First-principles data

RhLaSi3 in I4mm
functional: DFT-r2SCAN
out-of-plane (c-axis) ρλ product: 18.42 10⁻¹⁶ Ω m²

RuO2 in P42/mnm, on the lattice of RhO2
functional: DFT-PBEsol
out-of-plane (c-axis) ρλ product: 10.75 10⁻¹⁶ Ω m²

hexagonal close-packed tin
functional: DFT-r2SCAN
out-of-plane (c-axis) ρλ product: 6.803 10⁻¹⁶ Ω m²
ΔE with respect to the β-tin structure: 118.8 meV per atom

Pt5La in P6/mmm
functional: DFT-PBEsol
out-of-plane (c-axis) ρλ product: 7.196 10⁻¹⁶ Ω m²

AuCu3-type YIn3 in Pm-3m, -4.5% biaxial strain in the (001) plane
functional: DFT-r2SCAN
out-of-plane (c-axis) ρλ product: 12.97 10⁻¹⁶ Ω m²
elastic strain energy: 42.03 meV per atom
average of the two in-plane principal stresses (tension taken as positive): -6.002 GPa

MoTiGe in P3m1
functional: DFT-r2SCAN
out-of-plane (c-axis) ρλ product: 21.11 10⁻¹⁶ Ω m²

TaMo2C2N in P-3m1, lattice fixed to that of Hf2TaC2N
functional: DFT-r2SCAN
out-of-plane (c-axis) ρλ product: 14.90 10⁻¹⁶ Ω m²

Ru2CaP2 in I4/mmm
functional: DFT-r2SCAN
out-of-plane (c-axis) ρλ product: 14.43 10⁻¹⁶ Ω m²

delta-Pd2Al3 in P-3m1
functional: DFT-r2SCAN
out-of-plane (c-axis) ρλ product: 20.10 10⁻¹⁶ Ω m²

AlB2-type zirconium diboride in P6/mmm
functional: DFT-r2SCAN
out-of-plane (c-axis) ρλ product: 24.43 10⁻¹⁶ Ω m²

hexagonal titanium diboride
functional: DFT-r2SCAN
out-of-plane (c-axis) ρλ product: 27.63 10⁻¹⁶ Ω m²

PtRuTiSi2 in I-4m2, lattice fixed to that of ZrRuPtSi2
functional: DFT-r2SCAN
out-of-plane (c-axis) ρλ product: 9.377 10⁻¹⁶ Ω m²